monoclinic ZrO2, Mg(Zr)–Mg(Zr); HSE06; metastable E(2-/3-) - E_VBM: 2.18 eV; metastable E_CBM - E(2-/3-): 3.03 eV; metastable E(3-/4-) - E_VBM: 1.72 eV; metastable E_CBM - E(3-/4-): 3.49 eV
monoclinic HfO2 (P21/c), F on O's site next to N on O's site; HSE06; metastable E(2+/+) - E_VBM: 1.71 eV; metastable E_CBM - E(2+/+): 3.97 eV; metastable E(+/0) - E_VBM: 1.22 eV; metastable E_CBM - E(+/0): 4.47 eV
ordered Hf0.5Zr0.5O2 (Pc, no. 7), H(i)–V(Hf), ordered arrangement of the alloy atoms; HSE06 (remark: v_Hf–H_i(-5) may not be converged); metastable E(4-/5-) - E_VBM: 4.08 eV; metastable E_CBM - E(4-/5-): 1.51 eV
low quartz (SiO2), F(i)–F(i); r2SCAN (remark: the host may rearrange around F_i–F_i(0)); metastable E(0/-) - E_VBM: 2.40 eV